First-principles data

Compound; Space group; System; Method; Remark; Static permittivity; experiment
BaSeBr; Immm; on the lattice of BaSeI; r²SCAN; -; 9; -
Sr₂AlAsO₆; Fm3̄m, no. 225; +2% strain along [111], no Poisson relaxation; PBEsol; doubtful; 20; -
tetragonal hafnium oxide; -; -; LDA; -; 46; HfO2 (phase not stated): static permittivity = 25 (298 K)
Rb₄Pd₂AsP₃; Pm, no. 6; -; r²SCAN; doubtful; 11; -
Ag₂CdGeCl₆; R3, no. 146; -; PBEsol; -; 19; -
Cs4HFBr2; P2/m; -; r²SCAN; -; 7; -
TlAlCl₂F₄; C2/m, no. 12; in the unit cell of TlGaCl₂F₄; r²SCAN; -; 9; -
BaY₂O₄ (barium yttrium oxide); Fd3̄m, no. 227; -; PBEsol; -; 16; -
potassium tin selenide (K₂SnSe₃); P1̄, no. 2; under biaxial strain of -0.5% in the (001) plane; PBEsol; -; 9; -
Ruddlesden-Popper Ba2ZrO4; I4/mmm; -; r2SCAN+D3(BJ); -; 33; -
SrCaNCl; P6₃mc, no. 186; -; r²SCAN; -; 13; -
KNa₂H₃F₆; C2/m, no. 12; -; PBEsol; -; 5; -
10H-zinc sulfide; -; (112̄0) biaxial strain, ε∥ = +1.5%, ε⊥ = 0; PBEsol; -; 9; unstrained ZnS (phase not stated): static permittivity = 8.4
ilmenite-type zinc metasilicate; -; under 10 GPa pressure; r2SCAN+D3(BJ); -; 11; -
ilmenite-type zinc metatitanate; R3̄, no. 148; uniaxial strain ∥ [0001]: +1.5%; PBEsol; -; 27; unstrained ZnTiO3 (R-3): static permittivity = 19 (microwave dielectric resonator)
SnPbCd₂SeTe₃; Pm, no. 6; -; PBEsol; doubtful; 21; -
Na₃AsSe₄; I4̄2m, no. 121; in the unit cell of Na₃SbSe₄; r²SCAN; -; 7; -
SbInO₃; Pna2₁, no. 33; -; r2SCAN+D3(BJ)-ATM; -; 24; -
cesium potassium selenide (CsKSe); P4₂/mmc, no. 131; -; PBEsol; -; 8; -
barium strontium calcium sulfide (BaSr₂CaS₄); P2/m, no. 10; -; r2SCAN+D3(BJ)-ATM; -; 12; -
CaO (calcium oxide); P6₃mc, no. 186; -; r²SCAN; -; 7; CaO (phase not stated): static permittivity = 11.8 (granules)
MgZn4STe4; I-4; -; r²SCAN; -; 10; -
AgGaSe₂O₈; C2/m, no. 12; under biaxial strain of -3% in the (001) plane; r2SCAN+D3(BJ)-ATM; -; 9; -
cesium thallium oxide (CsTlO₂); R3̄m, no. 166; -; PBEsol; doubtful; 17; -
barium radium palladium oxide (BaRaPd₂O₆); P3m1, no. 156; -; r²SCAN; -; 15; -
barium strontium zinc oxide (Ba₂SrZn₃O₆); C2, no. 5; -; PBEsol; -; 15; -
RbKCaSnO₄; P2/m, no. 10; under biaxial strain of +3% in the (001) plane; r²SCAN; -; 13; -
cadmium lead tin sulfide (Cd₂Pb₂SnS₅); R3m, no. 160; -; r²SCAN; doubtful; 150; -
zinc beryllium selenide (ZnBeSe₂); I4̄2d, no. 122; under +4.5% shear between [110] and [001]; PBEsol; -; 9; -
Ag2SrGeCl6; R3; -; r²SCAN; -; 17; -
aluminum scandium nitride (AlScN₂); C2/m, no. 12; under biaxial strain of -3% in the (100) plane; PBEsol; doubtful; 36; -
Ca₂ZnO₂ClBr; I4mm, no. 107; -; GAM; -; 20; -